DFT results

Within r2SCAN+D3(BJ), a two-dimensional (2D) nanosheet of S$_{4}$TeZr (C2/m, no. 12) (1L) (remark: doubtful) is found to have a CBM effective mass of 0.22 m_0.
Within HSE12, O$_{6}$Pb$_{2}$RuTi (Pm, no. 6) (remark: doubtful: the k-mesh, or the interpolation on it, may be too coarse) is found to have a CBM effective mass of 0.86 m_0.
Within LDA, ordered GeS$_{0.25}$Se$_{0.75}$ (Cmc2$_{1}$, no. 36) is found to have a CBM effective mass of 0.23 m_0.
Within r2SCAN+D4, BeMg2Te2Se (Cm) is found to have a CBM effective mass of 0.26 m_0.
Within r2SCAN+D3(BJ), a two-dimensional (2D) nanosheet of Br$_{2}$CY$_{2}$ (R$\bar{3}$m, no. 166) (1L) is found to have a CBM effective mass of 0.37 m_0.
AgInSe$_{3}$Sn (Cmcm, no. 63) was studied in r2SCAN, where its CBM effective mass equals 0.25 m_0.
BaLaO$_{8}$RuSr$_{2}$Zn (Amm2, no. 38) was studied in r2SCAN (remark: doubtful), where its CBM effective mass equals 1.90 m_0.
Within r2SCAN+SOC, GaIn$_{2}$P$_{2}$Sb (Cm, no. 8) (remark: doubtful: the gap is so narrow that the bands may be inverted) is found to have a CBM effective mass of 0.05 m_0.
HfMg$_{3}$N$_{6}$Ti$_{2}$ (C2/m, no. 12) was studied in HSEsol (remark: doubtful), where its CBM effective mass equals 0.41 m_0.
Within r2SCAN, BaHfO$_{6}$PbZr (F$\bar{4}$3m, no. 216) is found to have a CBM effective mass of 0.39 m_0.
As$_{3}$Ga$_{5}$NP (Cm, no. 8) was studied in r2SCAN+D3(BJ)+SOC (remark: doubtful: the gap is so narrow that the bands may be inverted), where its CBM effective mass equals 0.05 m_0.
Within r2SCAN, a sheet of GaSF (Pnnm) (4 layers) is found to have a CBM effective mass of 0.32 m_0.
C$_{6}$Ca$_{3}$Mg (Pm, no. 6) was studied in PBEsol, where its CBM effective mass equals 0.83 m_0.
Within MS-PBEl, H$_{2}$LuO$_{2}$S$_{2}$Y (Pm, no. 6) is found to have a CBM effective mass of 1.50 m_0.
Within PBEsol, Ag$_{2}$GeMgO$_{4}$ (I$\bar{4}$, no. 82) (remark: doubtful: the gap is so narrow that the bands may be inverted) is found to have a CBM effective mass of 0.23 m_0.
Br$_{4}$ClCs$_{2}$HfI (I4mm, no. 107) was studied in HSE06 (remark: doubtful), where its CBM effective mass equals 1.61 m_0.
SrMg2Ti2O7 (Cm) was studied in r2SCAN (remark: doubtful), where its CBM effective mass equals 1.23 m_0.
Within PBEsol, a sheet of Sn4SSe7 (Cm) (1 layer) (remark: doubtful) is found to have a CBM effective mass of 0.32 m_0.
S$_{2}$Se$_{4}$Sn$_{3}$ (C2/m, no. 12) was studied in r2SCAN+D3(BJ) (remark: doubtful), where its CBM effective mass equals 0.36 m_0.
In$_{2}$N$_{3}$Sc (P$\bar{3}$m1, no. 164) was studied in PBEsol, where its CBM effective mass equals 0.16 m_0.
Ba$_{3}$S$_{2}$Se$_{2}$Sr$_{3}$Te$_{2}$ (P2/m, no. 10) was studied in GLLB-SC, where its CBM effective mass equals 0.41 m_0.
cubic perovskite caesium calcium hydride was studied in r2SCAN, where its CBM effective mass equals 0.47 m_0.
Within sX-LDA, Sr3As2 (Immm) is found to have a CBM effective mass of 0.17 m_0.
BrH$_{2}$HgN (Pmma, no. 51) was studied in r2SCAN+D3(BJ), where its CBM effective mass equals 0.46 m_0.
Zn3AsPO8 (P1) was studied in PBEsol, where its CBM effective mass equals 0.38 m_0.
Within r2SCAN+D3(BJ), a two-dimensional (2D) nanosheet of CI$_{2}$Y$_{2}$ (P$\bar{3}$m1, no. 164) (number of layers: 2) is found to have a CBM effective mass of 0.36 m_0.
Within BEEF-vdW, strontium hexafluorogermanate (R$\bar{3}$m, no. 166) is found to have a CBM effective mass of 0.62 m_0.
A two-dimensional (2D) nanosheet of OSbSe (C2, no. 5) (1L) was studied in r2SCAN+D3(BJ), where its CBM effective mass equals 0.78 m_0.
Within r2SCAN, Cd$_{3}$MgS$_{2}$Se$_{2}$ (R3m, no. 160) is found to have a CBM effective mass of 0.15 m_0.
RaS$_{3}$Sr$_{2}$ (P$\bar{3}$m1, no. 164) was studied in PBEsol, where its CBM effective mass equals 0.42 m_0.
Mg$_{3}$N$_{8}$Si$_{4}$Zn (C2, no. 5) was studied in PBEsol (remark: doubtful: it relaxed to a cell whose proportions differ from the given one's by over 8%), where its CBM effective mass equals 0.40 m_0.
Within r2SCAN, AlInTe$_{3}$ (Cc, no. 9) is found to have a CBM effective mass of 0.27 m_0.